With DFT-PBEsol, we obtain for a Bi atom occupying a Te lattice site (site 2 of 2) in monoclinic Ba$_2$GeSe$_2$Te$_2$ (P2$_1$/m) (site fraction 1/8) a substitution energy of 1.6 eV.

With PET-OMAD-S (machine-learned potential), we obtain for a Pt atom occupying a Pd lattice site in orthorhombic PdNiGaAs (Pmn2$_1$) (site fraction 1/8) a substitution energy of 0.0 eV.

Calculations on Hf substituting for W in WMoN2 (P-3m1) (1 in 9) with DFT (r2SCAN) yield a substitution energy of -2.7 eV.

With DFT (r2SCAN), we obtain for Sn on the Ti site in TiAlO₃ (R-3) (on 1 of 8 sublattice sites) (remark: doubtful: it includes the strain energy of another functional's geometry) a substitution energy of 4.8 eV.